First-principles data

* amorphous indium-gallium oxide (3:1 In:Ga), O atom (of a hydroxyl; neighbours Ga at 2.00 Å (which has 6 O), In at 2.14 Å (6 O); H at 0.979 Å; 0.98 Å from the defect) at interstitial H (charge +1; as a hydroxyl; nearest metals Ga at 2.5 Å, In at 2.5 Å, Ga at 2.7 Å, In at 2.7 Å and Ga at 3.0 Å), 1 eV broadening, energy scale calibrated to ZnO's measured peak: r²SCAN with a full core hole (remark: such values missed their lab check; a learned potential made the glass; includes a lasting rearrangement of the glass) O K-edge XANES onset energy at σ = 0.25 Mb 533.04 eV, O K-edge XAS centroid (528–548 eV) 539.21 eV, energy position of peak 1 of 2 in the O K-edge X-ray absorption near-edge structure 537.6 eV, hν at the 2nd of 2 O K-edge absorption maxima 540.1 eV
* GaAlAs2 (P-4m2) with Si on 6.25% of the Ga sites (6.8×10²⁰ cm⁻³), ordered alloy, periodic array of neutral dopants, at the undoped r2SCAN lattice, no spin-orbit coupling: TASK on r²SCAN geometries (remark: the same calculation in HSE06 missed its lab check; the sampled k-points may miss some valleys) Fermi level relative to the valence band maximum 2.377 eV, optical effective mass of electrons m*_opt 0.349 m₀, intraband plasma frequency 1.64 eV